First-principles data

1. amorphous InGaZnO4 with a low mass density of 4.75 g cm⁻³, H atom (neighbours Ga at 1.57 Å (which has 3 O); nearest O at 2.73 and 2.86 Å) at an O vacancy holding one H (charge +1; as H on metal; the missing O was bonded to 2 In and 1 Ga; nearest metals Ga at 1.7 Å, In at 2.1 Å, Zn at 3.3 Å, In at 3.4 Å and In at 3.6 Å): LAK on r2SCAN geometries (remark: such values missed their lab check, which had only other elements; a learned potential made the glass; includes a lasting rearrangement of the glass) ²H quadrupole coupling C_Q (eQV_zz/h) 0.073 MHz, EFG asymmetry parameter η 0.06